Computed values

PBE gives orthorhombic ScFeSi [Pnma] a formation energy of -0.68 eV/atom.

PBE predicts that LaFe3 [P63/mmc] has a formation energy of 0.12 eV/atom.

r2SCAN gives Mo3S4 [R-3] (no spin) a formation energy of -0.79 eV/atom.

r²SCAN+U predicts that Sr8Ni8O23 [P63/mmc] has a formation energy of -1.83 eV/atom.

PBEsol predicts that tetragonal Sc6FeZn2 [I4/mmm] has a formation energy of -0.17 eV/atom.

r²SCAN+rVV10 predicts that monoclinic Na3TeF7 [Cm] has a formation energy of -2.66 eV/atom.

r²SCAN+U predicts that orthorhombic KAgNi2F6 [Pmc2_1] has a formation energy of -2.26 eV/atom.

r²SCAN+rVV10 predicts that tetragonal Cs2ScInBr6 [I4/m] has a formation energy of -1.78 eV/atom.

r²SCAN+rVV10 predicts that rhombohedral Y2GeCl2 [R-3m] has a formation energy of -1.96 eV/atom.

r²SCAN+rVV10 predicts that Na2Mg3Cl8 [R-3m] (no spin) has a formation energy of -2.20 eV/atom.

r²SCAN+rVV10 gives hexagonal K2Pt3 [P6_3/mmc] a formation energy of -0.06 eV/atom.

r2SCAN gives tetragonal YIn [P4/mmm] a formation energy of -0.61 eV/atom.